Simulation summary

According to r2SCAN-D4//ωB97X-D3(BJ), dissociative ionization of gaseous NbF5(C2H4) to NbF5⁺ + C2H4 + 2e⁻ by electron impact (remark: not checked against measurements) has a thermochemical threshold energy at 0 K of 13.57 eV.